{"compound": "(110)-oriented Ir", "method": "DFT (PBEsol)", "mean d-band energy of surface-layer Ir relative to the Fermi energy [eV]": -2.09}